Simulation summary

Calculations on Lu$_2$AuZn (Fm$\bar{3}$m) with DFT (r2SCAN) yield a total magnetic moment per atom of 0.00 Bohr magnetons per atom.